At the DFT-r2SCAN level, an In atom (bonded to 4 O; 2.18 Å from the defect) at an O vacancy (charge 0; the missing O was bonded to 1 In, 1 Ga and 1 Zn; nearest metals Ga at 1.4 Å, Zn at 1.8 Å, In at 2.2 Å, Zn at 3.0 Å and In at 3.5 Å) in amorphous InGaZnO4 with a low mass density of 5.24 g cm⁻³ (remark: such values missed their lab check, which had only other elements; a learned potential made the glass) shows a quadrupole coupling C_Q of ¹¹⁵In of 281 MHz and a field-gradient asymmetry η of 0.89.